Computed values

[r2SCAN+D3(BJ)] BiSbSe2Te in Cm: electron band mass = 0.24 m0
[TASK] BiGaO3 in Pmc2_1: electron band mass = 0.48 m0